{"compound": "ZrN electrode on 2.3-nm-thick HfO2 and 0.7-nm-thick SiO2 with 2 aluminum atom(s) in the capping plane, 3 oxygen-plane and 4 contact-plane sites unoccupied, and 2 oxygen atom(s) in the second plane", "method": "LDA", "threshold voltage Vth [V]": 0.315, "Qch/q [10¹²/cm²]": 5.25, "WF_eff [eV]": 4.53, "W_sep [J m-2]": 6.89}
{"compound": "rhombohedral YInSe2", "space_group": "R-3m", "method": "r2SCAN+rVV10", "magnetic moment per atom [μB/atom]": 0.0}
{"compound": "AlB2-type UB2", "system": "(10-10) slab", "method": "PBE", "E_vac − EF [eV]": 2.7, "experimental value": "UB2 (P6/mmm): work function 3.3 eV (thermionic emission)"}
{"compound": "trigonal SrMgOsO6", "space_group": "P-31c", "system": "(0001) slab", "method": "band alignment in G0W0 (on r2SCAN's bands)", "G0W0 ionization potential of the most stable surface [eV]": 5.95, "EA (G0W0) [eV]": 3.24}